When an O-vacancy defect near the SiO2/Si(001) interface, structure 3 (d = 0.4 Å from interface 1 into a-SiO2, local coordination 2 × Si) is calculated with HSE06 (remark: one site in one model; one charge is only metastable; this method missed its lab check; includes rebonding), the vertical charge transition level above the Si VBM (charge +1 → 0) is 1.21 eV, the structural relaxation energy after vertical charging, q = +1 to q = 0 is 3.75 eV and the mass-weighted structural difference between the equilibrium geometries in charge states +1 and 0 is 16.5 amu^½ Å.
We ran HSE06 on interstitial H near the interfaces of HfO2 on an interfacial SiO2 layer on Si(001) (0.5 Å into amorphous SiO2 from interface 4 (lower Si(001)/SiO2 interface), bonded to 1 O at charge +1 and to 1 Si at charge -1) (remark: one site in one model; one charge is only metastable; its rebonding leaves an atom further out short of a bond; its depth differs with its charge; this method missed its lab check; includes rebonding) and found that its vertical charge transition level above the Si VBM (charge 0 → -1) is 1.06 eV, its structural relaxation energy after vertical charging, q = 0 to q = -1 is 1.30 eV and its mass-weighted structural difference between the equilibrium geometries in charge states 0 and -1 is 12.2 amu^½ Å.